Ti$_6$Co$_7$ intermetallic (space group R$\bar{3}$m, #166) / r2SCAN / mean atomic volume: 13.1 Å^3/atom